First-principles data

DFT-LDA predicts that a free-standing 2D crystal of PtSSe has a VBM depth below vacuum of 6.11 eV.
PET-MAD-S 1.6 (machine-learned potential) gives a neutral Ge-on-Al antisite in Sr2AlGeAs (P-1) (30-atom cell, from the pure elements) an E_f of 0.40 eV.
r2SCAN+rVV10 predicts that a Pb atom occupying a Sn lattice site in a sheet of HfSnPtSe₆ (1 in 4) has a VBM depth below vacuum of 6.06 eV.
r2SCAN+D4 predicts that La2Cu2Ga (P4/mbm) has a formation energy per atom of -0.30 eV atom⁻¹.
r2SCAN+SOC gives an As atom occupying a Ge lattice site in WGe₂ (I4/mmm) (1 in 18) (remark: doubtful: it includes the strain energy of another functional's geometry) a substitutional energy of 0.29 eV.
PBEsol+D3(BJ)-ATM predicts that Sc₂WBiO₈ (Cmmm) has an electronic density of states near the Fermi level (within about 0.4 eV) of 0.111 states/eV per atom.
BEEF-vdW gives a Ni atom occupying an Al lattice site (12-fold site) in NpAl₄ (C2/c) (1 in 24) (remark: not the ground state) an electronic density of states near the Fermi level (within about 0.4 eV) of 1.153 states/eV per atom, a degree of spin polarisation around EF of 59.69 % and a maximum local spin moment of 3.717 μB.
r2SCAN+rVV10 predicts that Tl₄ZrSe₄ (C2/m) has a formation energy per atom of -0.86 eV atom⁻¹.
GGA-PBEsol gives RuFeIrSi (110) (F-43m) (8.3 Å film) a net magnetic moment μ of 0.91 μ_B/atom.
GGA-PBEsol gives LuScTa₂O₈ (P2) an ε∞ (isotropic average) of 4.959 and a directionally averaged long-wavelength refractive index of 2.227.
r2SCAN+rVV10 gives NiCuF₆ (R-3) (remark: doubtful: it includes the strain energy of another functional's geometry) a formation energy per atom of -1.82 eV atom⁻¹.
GGA-PBEsol predicts that MgVGe (P4/nmm) (remark: without LO-TO splitting) has a top zone-centre optical mode of 297 1/cm.
GGA-PBEsol gives a Cu atom occupying a Fe lattice site in Fe₂Co₃Pt₃ (Pmmm) (1 in 8) an electronic density of states near the Fermi level (within about 0.4 eV) of 1.046 states/eV per atom, a degree of spin polarisation around EF of -36.97 %, a total spin magnetic moment of the cell of 43.88 μB and a maximum local spin moment of 2.877 μB.
PET-OMAD-S (machine-learned potential) gives Mg₂IrZn₂ (001) (C2/c) (9.9 Å film) an E_surf of 1.32 J/m^2.
vdW-DF-C09 predicts that a slab cut parallel to the (11-20) plane of TaNi₂P₂ (about 15 Å thick (on the ordered crystal's own axes)) has a WF of 4.79 eV.
rev-vdW-DF2 gives NiSe₅SF₂ (P1) a density of 4.607 g/cm³, an average nearest-neighbor distance ⟨dNN⟩ of 2.119 Å, a b-axis lattice constant of 7.004 Å, a length of lattice vector c of 7.267 Å, an average distance between S and its 2 nearest neighbours of 2.246 Å and an average distance between Se and its 2 nearest neighbours of 2.367 Å.